Calculated properties

formula, symmetry, method, enthalpy of formation [eV atom⁻¹]
HfP2O7, P-1, r²SCAN, -2.9